First-principles data

HSE06 hybrid DFT run on Na2Mg(CO3)2 (#166) finished: computed direct band gap = 5.51 eV